Task: estimate the r2SCAN+D3(BJ) result for Bi4Se3SCl4 [Pm] (remark: doubtful: the cell and its end members may not have kept one structure).
Answer: mixing energy relative to BiSCl and BiSeCl in the Pnma structure 3.213 meV atom⁻¹

Task: estimate the r2SCAN+D3(BJ) result for Bi2SeSCl2 [Pmc21] (remark: doubtful: the cell and its end members may not have kept one structure).
Answer: mixing energy relative to BiSCl and BiSeCl in the Pnma structure 6.091 meV atom⁻¹